r²SCAN predicts that wolframite-type scandium orthotantalate has a hydrostatic bulk modulus of 189 GPa.